DFT results

| crystal | system | functional | remark | segregation energy relative to a substitutional site in bulk Mo (negative = favorable segregation) [eV] |
|---|---|---|---|---|
| Si at the Σ11 (332)[11̄0] symmetric tilt grain boundary in bcc Mo | Mo substitutional site, 0.7 Å off the boundary plane, 1 solute/0.93 nm² | r2SCAN | this method missed its lab check | -0.68 |